First-principles data

Crystal & Case & Functional & Remark & Result \\
\hline
a-In₂O₃ & O atom (bonded to 3 In; 3.83 Å from the defect) at an O vacancy with one H 2.1 Å away (charge -1; as H on metal; the missing O was bonded to 3 In; the metals nearest to the vacant site are In at 1.6 Å, In at 1.8 Å, In at 2.1 Å, In at 3.6 Å and In at 3.8 Å) & LAK on r2SCAN geometries & such values missed their lab check; a learned potential made the glass; it may ionize in a larger cell; metals trap two of the electrons, and in HSE06 such forms are almost never as stable as charge +1 & oxygen-17 quadrupolar coupling C_Q 4.46 MHz \\
amorphous phase of In-Ga-Zn-O with 2:1:3 cation stoichiometry & O atom (bonded to 1 In, 1 Ga and 2 Zn; 2.88 Å from the defect) at an O vacancy (charge +2; the missing O was bonded to 2 In and 2 Zn; nearest metals In at 2.3 Å, In at 2.6 Å, Zn at 2.7 Å, Zn at 3.0 Å and Zn at 3.1 Å) & DFT (r2SCAN) & such values missed their lab check; a learned potential made the glass & oxygen-17 quadrupolar coupling C_Q -2.64 MHz; η_Q 0.68 \\
amorphous phase of In-Ga-Zn-O with 1:2:1 cation stoichiometry & O atom (neighbours Ga at 1.85 Å (which has 4 O), Zn at 1.92 Å (4 O), In at 2.06 Å (4 O); 3.04 Å from the defect) at an O vacancy holding one H (charge +1; as H on metal; the missing O was bonded to 1 In, 1 Ga and 1 Zn; nearest metals Zn at 2.0 Å, Ga at 2.0 Å, In at 2.9 Å, Ga at 3.1 Å and Ga at 3.2 Å) & HSE06 on r2SCAN geometries & such values missed their lab check; a learned potential made the glass & oxygen-17 quadrupolar coupling C_Q 6.05 MHz; η_Q 0.64 \\
amorphous Ga-Zn oxide (Ga:Zn = 1:1) & O atom (bonded to 1 Ga and 2 Zn; 3.08 Å from the defect) at an O vacancy (charge 0; the missing O was bonded to 1 Ga and 3 Zn; nearest metals Zn at 1.6 Å, Ga at 1.6 Å, Zn at 1.8 Å, Ga at 3.0 Å and Zn at 3.0 Å) & HSE06 on r2SCAN geometries & such values missed their lab check; a learned potential made the glass & oxygen-17 quadrupolar coupling C_Q -6.05 MHz \\
non-crystalline Ga-Zn oxide of metal composition Ga:Zn = 2:1 & O atom (of a hydroxyl; neighbours Ga at 1.86 Å (which has 4 O), Ga at 2.00 Å (5 O); H at 0.979 Å; 0.98 Å from the defect) at interstitial H (charge -1; as a hydroxyl; nearest metals Ga at 2.4 Å, Ga at 2.6 Å, Ga at 2.9 Å, Zn at 3.0 Å and Ga at 3.1 Å) & LAK on r2SCAN geometries & such values missed their lab check; a learned potential made the glass; metals trap two of the electrons & oxygen-17 quadrupolar coupling C_Q 7.40 MHz; η_Q 0.73 \\
non-crystalline In-Ga oxide of metal composition In:Ga = 1:2 & O atom (bonded to 1 In and 2 Ga; 3.61 Å from the defect) at interstitial H (charge -1; as H on metal; nearest metals In at 1.9 Å, In at 2.0 Å, Ga at 3.2 Å, Ga at 3.2 Å and In at 3.5 Å) & DFT (r2SCAN) & such values missed their lab check; a learned potential made the glass; usually not the lowest form at this charge; includes a lasting rearrangement of the glass & oxygen-17 quadrupolar coupling C_Q 5.37 MHz; η_Q 0.35 \\
amorphous phase of In-Ga-Zn-O with 5:1:6 cation stoichiometry & O atom (bonded to 3 In and 1 Zn at 2.19 to 2.27 Å), pristine, quenched model 7 & r2SCAN with semicore states & such values missed their lab check; a learned potential made the glass & oxygen-17 quadrupolar coupling C_Q 2.97 MHz \\
amorphous In-Ga oxide (In:Ga = 2:1) & O atom (bonded to 4 In at 2.15 to 2.32 Å), defect-free, quenched sample 8 & r2SCAN with semicore states & such values missed their lab check; a learned potential made the glass & oxygen-17 quadrupolar coupling C_Q -2.89 MHz \\
non-crystalline Ga-Zn oxide of metal composition Ga:Zn = 5:1 & O atom (bonded to 3 Ga; 2.63 Å from the defect) at interstitial H (charge -1; as H on metal; nearest metals Ga at 1.6 Å, Ga at 2.3 Å, Ga at 2.6 Å, Ga at 3.0 Å and Ga at 3.2 Å) & HSE06 on r2SCAN geometries & such values missed their lab check; a learned potential made the glass; usually not the lowest form at this charge & oxygen-17 quadrupolar coupling C_Q 6.25 MHz \\
amorphous InGaZnO₄ cooled from the melt at 3 K/ps & O atom (bonded to 1 In and 3 Zn; 3.99 Å from the defect) at an O vacancy holding one H (charge -1; as H on metal; the missing O was bonded to 2 In and 2 Zn; nearest metals In at 1.7 Å, Zn at 1.9 Å, In at 2.1 Å, Zn at 2.4 Å and Ga at 3.4 Å) & LAK on r2SCAN geometries & such values missed their lab check; a learned potential made the glass; it may ionize in a larger cell; metals trap two of the electrons, and in HSE06 such forms are almost never as stable as charge +1 & oxygen-17 quadrupolar coupling C_Q -2.40 MHz \\
non-crystalline In-Ga oxide of metal composition In:Ga = 3:1 & O atom (bonded to 3 In and 1 Ga; 3.88 Å from the defect) at an O vacancy (charge +2; the missing O was bonded to 3 In and 1 Ga; nearest metals In at 2.0 Å, In at 2.0 Å, Ga at 2.2 Å, In at 2.6 Å and Ga at 3.7 Å) & DFT (r2SCAN) & such values missed their lab check; a learned potential made the glass & oxygen-17 quadrupolar coupling C_Q -1.60 MHz; η_Q 0.67 \\
amorphous phase of In-Ga-Zn-O with 1:4:1 cation stoichiometry & O atom (bonded to 1 In, 2 Ga and 1 Zn; 2.52 Å from the defect) at interstitial H (charge -1; as H on metal; nearest metals Zn at 1.8 Å, In at 1.9 Å, Ga at 2.9 Å, Zn at 2.9 Å and In at 3.1 Å) & HSE06 on r2SCAN geometries & such values missed their lab check; a learned potential made the glass; usually not the lowest form at this charge & oxygen-17 quadrupolar coupling C_Q 2.28 MHz \\
amorphous phase of In-Ga-Zn-O with 3:2:1 cation stoichiometry & O atom (bonded to 2 In and 1 Ga; 3.15 Å from the defect) at interstitial H (charge -1; as H on metal; nearest metals Zn at 1.7 Å, In at 1.8 Å, In at 2.6 Å, In at 3.3 Å and Ga at 3.7 Å) & DFT (r2SCAN) & such values missed their lab check; a learned potential made the glass; usually not the lowest form at this charge & oxygen-17 quadrupolar coupling C_Q 5.83 MHz; η_Q 0.07 \\
amorphous phase of In-Ga-Zn-O with 2:3:1 cation stoichiometry & O atom (bonded to 1 In and 2 Ga; 2.77 Å from the defect) at an O vacancy (charge 0; the missing O was bonded to 2 In and 2 Ga; nearest metals Ga at 1.6 Å, In at 2.0 Å, In at 2.2 Å, Ga at 2.2 Å and Zn at 3.5 Å) & LAK on r2SCAN geometries & such values missed their lab check; a learned potential made the glass & oxygen-17 quadrupolar coupling C_Q 3.47 MHz \\
amorphous phase of In-Ga-Zn-O with 3:1:1 cation stoichiometry & O atom (bonded to 3 In and 1 Zn; 3.66 Å from the defect) at an O vacancy holding one H (charge -1; as H on metal; the missing O was bonded to 2 In and 2 Zn; nearest metals Zn at 1.9 Å, In at 2.2 Å, In at 2.3 Å, Zn at 2.3 Å and Zn at 3.0 Å) & LAK on r2SCAN geometries & such values missed their lab check; a learned potential made the glass; it may ionize in a larger cell; metals trap two of the electrons, and in HSE06 such forms are almost never as stable as charge +1; the sign means little, as η is near 1 & oxygen-17 quadrupolar coupling C_Q -1.91 MHz \\
amorphous phase of In-Ga-Zn-O with 1:3:6 cation stoichiometry & O atom (bonded to 1 In and 3 Zn; to 1 In and 2 Zn without the defect; 2.52 Å from the defect) at an O vacancy (charge +2; the missing O was bonded to 1 In and 3 Zn; nearest metals Zn at 2.2 Å, Zn at 2.2 Å, Zn at 2.3 Å, In at 2.4 Å and Zn at 3.0 Å) & HSE06 on r2SCAN geometries & such values missed their lab check; a learned potential made the glass; includes a lasting rearrangement of the glass & oxygen-17 quadrupolar coupling C_Q 4.95 MHz \\